PBEsol + Boltzmann transport with a constant mean free path run on Ir1 Na1 O3 [Cmcm], r2SCAN-relaxed structure, a < c < b (remark: the same calculation in r2SCAN missed its lab check; so anisotropic that a polycrystal's value can lie far from the mean; numerically unsure, as it hardly conducts in one direction) finished: apparent carrier conc. n_Hall at 295 K (from magnitude of avg. R_H) = 2.57 ×10²² cm⁻³
PBEsol on r2SCAN+rVV10 geometries run on free-standing wz-AlN(0001) (bulk space group P6_3mc, thickness of 2 cation layers), 2×2 surface unit cell, area 33 Å², 3 F⁻ added to the positively charged face and an equal number of H⁺ to the negatively charged face (remark: not checked against measurements; sensitive to the arrangement of H) finished: electron potential energy in vacuum outside the positive polar surface minus that outside the negative one = 4.33 eV
DFT-r2SCAN run on Al3Sc(111)/α-quartz SiO2(0001) CSL heterointerface (O-terminated SiO2) with interstitial C, Γ = 1/0.87 atoms/nm², 3:4 interface supercell, twisted by 30°, SiO2 lattice strained 1.7% and 1.7% (remark: not checked against measurements; an idealized interface, with no sites tried inside the SiO2; the partner has distorted; a lower structure may exist; the fracture surfaces are metastable; the conductor would break within itself first; the bare oxygen-rich face may have a lower form) finished: interstitial-solute segregation energy to the Al3Sc fracture surface from bulk Al3Sc (negative for favorable segregation) = -1.30 eV
DD-RSH-CAM run on monoclinic HfO2, bismuth substituting for hafnium (BiHf) (remark: this method missed its lab check) finished: most positive thermodynamically stable charge state = 1 e, lower end of the stable charge-state range = -1 e
a collision-limit estimate on ωB97M-V//PBE0-D3(BJ) run on gas-phase reaction Fe(Me-amd)2 → Fe(Me-amd) + Me-amd, Me-amd: N,N'-dimethylacetamidinato (remark: not checked against measurements; a ground state's spin is unsure) finished: upper bound on log10(k∞/s⁻¹) at 200 °C = -25.6, upper bound on log10(k∞/s⁻¹) at 300 °C = -17.7, upper bound on log10(k∞/s⁻¹) at 400 °C = -12.2
harmonic transition-state theory on rev-vdW-DF2 run on dissociation of Al(CH3CH(CH2)CH3)Br* into AlBr* and CH3CH(CH2)CH3* on Al/Sc-terminated Al3Sc(111) (remark: this method missed its lab check on barriers) finished: log₁₀ of the forward rate constant k_f (s⁻¹) at 200 °C = 0.4, log₁₀ of the forward rate constant k_f (s⁻¹) at 300 °C = 2.5, log₁₀ of the forward rate constant k_f (s⁻¹) at 400 °C = 4.1, log10 of the backward rate constant in site⁻¹ s⁻¹ at 300 °C and unit coverages = 6.2
DFT-PBEsol run on Mg at the Σ3 (112)[1-10] symmetric tilt grain boundary in fcc Rh, one solute atom per 0.71 nm² (remark: only its sign in r2SCAN was checked against measurements) finished: Rice-Wang change in work of separation per solute atom, solute left in its as-cleaved position (negative if embrittling) = -0.23 eV
r2SCAN+rVV10 run on wurtzite-type ZnO with calcium substituted on 25% of the cation sites, (0001) thin film under -3% biaxial strain, one quasirandom Zn36Ca12O48 supercell finished: crystallographic density = 4.969 g/cm³, effective polar phonon frequency for E ⊥ c = 398 1/cm, effective polar phonon frequency along c = 379 1/cm
B2GP-PLYP-D3(BJ)//ωB97X-D3(BJ) run on gaseous HfF3Cl, name: chlorotrifluorohafnium (remark: not checked against measurements) finished: vertical ionisation energy (VIE) = 12.61 eV, adiabatic IE = 12.03 eV, adiabatic electron affinity EA_ad = 0.62 eV, first VDE of the corresponding monoanion = 2.23 eV
RPBE//rev-vdW-DF2 run on reaction of adsorbed Al(CH3) with adsorbed H to form adsorbed Al and adsorbed CH4 on Al-terminated Al3Ta(110) (remark: a lower minimum lies just before the saddle) finished: E_a relative to separately adsorbed reactants = 1.41 eV
LDA on rescaled PBEsol geometries run on Al [Fm-3m], step along [010] on the (100) surface, unreconstructed, one layer high, from the vicinal (501) surface with terraces 10.0 Å wide (remark: the same calculation in r2SCAN+rVV10 missed its lab check; not converged with the slab's thickness or the k-mesh) finished: energy to form one repeat length of step edge = 234 meV, step line energy = 58.6 meV/Å
DFT-r2SCAN run on N1 Ta1 [P-6m2], WC-type, uniaxial tension along [10-10], other stress components relaxed finished: minimum acoustic wave modulus ρv_min² (17.5% strain in tension) = 19.5 GPa
r2SCAN+rVV10 run on interstitial O at the coincidence interface of Al-terminated θ-CuAl2(001) with two sheets of graphene, most stable site, one solute atom per 1.08 nm², matched at 3:20 surface cells, rotated by 15°, graphene strained by 3.5% and -0.4% (remark: an idealized interface, with no sites tried inside the graphene) finished: shortest O-Al distance from the solute = 1.82 Å, Voronoi volume of the O solute = 13.5 Å^3
PBE0-D3(BJ)//ωB97X-D3(BJ) run on gaseous BiI3, name: bismuth triiodide (remark: not checked against measurements) finished: vertical ionisation energy (VIE) = 8.88 eV, first adiabatic ionization energy (cation relaxes to a rearranged structure) = 8.70 eV, adiabatic electron affinity EA_ad = 2.57 eV
LAK + Landauer transport run on the Rh2Si-terminated MnP-type RhSi(101) / 4 atomic planes of hcp Ru(0001) / Rh2Si-terminated MnP-type RhSi(101) junction, listed from the bottom up, matched at 3:12:3 surface cells, strained by up to 2.8%, close-packed rows parallel, the two leads twinned (remark: the same calculation in r2SCAN missed its lab check on sharp joins of pure metals; an idealized interface; may not be converged; sensitive to the cell, as the crystal has few channels) finished: specific resistance = 11.7 fΩ m², 1 − T̄ (T̄ = mean electron transmission probability) = 68.8 %, conductance per area from the Landauer formula = 0.05890 ×10¹⁵ S/m²
r2SCAN+rVV10 run on La,Ce-codoped polar orthorhombic (Pca2_1) HfO2 with La on 6.25% and Ce on 3.12% of the cation sites and compensating vacancies on 1.56% of the O sites, zero pressure, one Hf29La2CeO63 SQS (remark: not checked against measurements) finished: lattice parameter a = 5.268 Å, lattice parameter b = 5.057 Å, unit-cell edge c = 5.112 Å